First-principles data

- Co15GeB16 in No. 8: DFT-r2SCAN ΔHf -0.16 eV/atom
- Cu18MgSc17O36 in No. 164: r²SCANh ΔHf -2.59 eV/atom
- SrMg5 in No. 194: DFT-r2SCAN ΔHf -0.04 eV/atom
- NiSbS3 in C2/m: r²SCAN+rVV10 ΔHf -0.17 eV/atom